compound, system, functional, remark, result
free-standing (111) slab of polar orthorhombic (Pca21) Hf₀.₅Zr₀.₅O₂ with 6 cation layers, "c-axis polar, Hf and Zr planes alternating, (1×2) cell, 2 OH⁻ adsorbed at the positive polar face and 2 H⁺ at the negative polar face, 2 La substituted for Hf and 1 O vacancy in each 91 Å² cell, dopants in the first cation layer of the positive polar face", r²SCAN+rVV10, not checked against measurements; includes a lasting rearrangement of the host, mean effective coordination number of La 6.1; mean bond length of La 2.439 Å; mean Bader charge of La 2.19 e; shortest distance from La to La 7.25 Å; shortest distance from La to O vacancy 3.34 Å; mean change in the bond vectors far from the dopants 0.00 Å
"a free-standing (01-12) film of 8 cation layers cut from α (corundum, R-3c) Al2O3", "indexed on a 4.8 × 4.8 × 13.0 Å cell, 2×2 cell, bare, doped with 1 La for Al per 97 Å² cell, dopants in the outermost cation layer", r²SCAN+rVV10, not checked against measurements, mean effective coordination number of La 3.8; mean bond length of La 2.262 Å; mean Bader charge of La 2.12 e; mean change in the bond vectors far from the dopants 0.00 Å